DFT results

Mn1 Mo4 in R-3m was studied in DFT-r2SCAN (remark: not the ground state), where its density of states within about 0.2 eV of the Fermi level equals 0.815 states/eV per atom, its spin polarisation near the Fermi level equals 41.82 % and its largest spin moment on one atom equals 3.435 μB.

InGa3Al3Sb7 in R3m was studied in r2SCAN-L (remark: doubtful: it includes the strain energy of another functional's geometry), where its energy of formation equals -0.23 eV per atom.

Ag4 Cl2 Cu1 N1 in Immm was studied in BEEF-vdW, where its density of states within about 0.2 eV of the Fermi level equals 0.147 states/eV per atom.

Sc2Ru3Ir in R-3m was studied in DFT-r2SCAN, where its bulk modulus equals 212 GPa.

rhombohedral boron nitride (-2% uniaxial deformation along [11-20]) was studied in rev-vdW-DF2, where its energy relative to the unstrained cell equals 9.761 meV/atom and its uniaxial stress, positive in tension equals -17.68 GPa.

Within rev-vdW-DF2, As1 Cu1 Rb5 Sb1 in R3m is found to have a mean electron mass of 0.17 electron masses.

Ag4 Au2 Nb1 S8 Ta1 in P-4m2 was studied in DFT-PBEsol, where its elastic constant C33 equals 85.79 GPa, its elastic constant C44 equals 11.52 GPa, its highest zone-centre vibration of the computed cell equals 388.7 cm⁻¹, its energy of mixing from Ag6TaNbS8 and Au6TaNbS8 in the P-4m2 structure equals -0.235 meV/atom, its Poisson's ratio (Hill average) equals 0.288 and its longitudinal speed of sound in a polycrystal equals 3.170 km/s.

Mn1 Te5 in P2/m was studied in MS1, where its density of states within about 0.4 eV of the Fermi level equals 0.294 states/eV per atom and its largest spin moment on one atom equals 4.063 μB.

Within MS2, Ba2Ag2Bi2SeS5 in Pm (remark: doubtful: it includes the strain energy of another functional's geometry) is found to have an energy of formation of -0.94 eV per atom.

Au1 B1 Hg2 S2 Se2 in Pmn2_1 was studied in DFT-HSE06, where its volume equals 22.6 Å³ per atom.

Within DFT-PBEsol, Mg1 Rh2 Si1 in P4/mmm is found to have an energy of formation of -0.79 eV per atom.

B4 Ni3 Rh3 Sc2 in Cmmm was studied in DFT-PBEsol, where its bulk modulus equals 230 GPa.

Within WC, Ba2SeH2 in I4/mmm (-1% biaxial strain in the (100) plane) is found to have an energy relative to the unstrained cell of 1.405 meV/atom and a mean in-plane stress, positive in tension of -0.870 GPa.

Within DFT-HSE06, Pb6 S1 Te5 in P-3m1 is found to have a computed smallest direct gap of 1.075 eV.

Within PET-OMat-S+D3(BJ) (machine-learned potential), Ga5PAs3Sb in R3m is found to have a volume of 23.5 Å³ per atom.

Within DFT-HSE06, Hf2S in P63/mmc (-1.2% biaxial strain in the (10-10) plane) is found to have a volume of 19.1 Å³ per atom.

Mg1 O6 Zn5 in P-3m1 was studied in mBEEF (remark: doubtful: the cell isn't fully relaxed), where its hole mass (harmonic mean over directions) equals 1.155 m_e.

Within PET-OMAD-S (machine-learned potential), Al3 As1 N1 P1 in Cm is found to have a highest zone-centre vibration of the computed cell of 646.3 cm⁻¹.

Tl3TaTe4 in I-43m was studied in DFT-r2SCAN, where its computed smallest direct gap equals 1.903 eV.

Within r2SCAN+SOC, Ti4Nb4Se3S in I4mm (remark: doubtful: it includes the strain energy of another functional's geometry) is found to have an energy of formation of -0.90 eV per atom.

Within DFT-PBEsol, Be1 Te2 Zn1 in P-4m2 (+0.8% uniaxial deformation along [110]) is found to have a long-wavelength refractive index (mean over directions) of 2.869.

La1 Pd1 Si2 Zn1 in I-4m2 was studied in r2SCAN+SOC, where its energy of formation equals -0.80 eV per atom.

Ba1 Cu2 Pt2 in I4/mmm was studied in HSE12, where its computed band gap equals 0.00 eV.

Within DFT (LDA), As2 B2 Ga1 Sb1 in I-4m2 is found to have a lowest optical phonon at the zone centre (negative if imaginary) of 86.56 cm⁻¹.